First-principles data

Formula & Symmetry & System & Method & Remark & Result \\
\hline
In6AlGaPtO8 & F-43m & - & DFT-r2SCAN & doubtful & hole eff. mass (directional harmonic avg.) 1.818 m₀ \\
CsRbSrSn2S4 & Cm & - & DFT-r2SCAN & - & hole eff. mass (directional harmonic avg.) 0.636 m₀; enthalpy of mixing ΔH_mix from the C2/m end members Cs2SrSn2S4 and Rb2SrSn2S4 2.233 meV atom⁻¹ \\
Rb3BiS4 & I-43m & - & revTPSS & - & hole eff. mass (directional harmonic avg.) 2.224 m₀ \\
ordered Hg0.25Zn0.75S0.25Te0.75 & Amm2 & - & DFT-r2SCAN & - & hole eff. mass (directional harmonic avg.) 0.172 m₀ \\
ordered Cs1.5Rb0.5AgP0.5As0.5 & Pm & - & DFT-PBEsol & - & hole eff. mass (directional harmonic avg.) 1.198 m₀; enthalpy of mixing ΔH_mix from the Amm2 end members Cs4Ag2PAs and Rb4Ag2PAs 2.670 meV atom⁻¹ \\
uranyl fluoride & R-3m & ultrathin sheet, 4 layers & DFT-r2SCAN & - & hole eff. mass (directional harmonic avg.) 4.939 m₀ \\
CaBiBS4 & C2/m & - & DFT (LDA) & - & hole eff. mass (directional harmonic avg.) 0.561 m₀ \\
BaPbHfZrO6 & F-43m & - & MS1 & doubtful & hole eff. mass (directional harmonic avg.) 1.602 m₀ \\
InGaS2 & P63mc & - & rev-vdW-DF2 & - & hole eff. mass (directional harmonic avg.) 0.289 m₀ \\
ordered MoS0.5Se0.5Te & Cm & - & SCAN+rVV10 & - & hole eff. mass (directional harmonic avg.) 1.416 m₀ \\
ordered BiSbS1.5Se1.5 & Pmc21 & - & DFT-PBEsol & - & hole eff. mass (directional harmonic avg.) 0.456 m₀ \\
HfSn4S9Se & Cm & - & r2SCAN+D3(BJ)-ATM & doubtful & hole eff. mass (directional harmonic avg.) 0.482 m₀ \\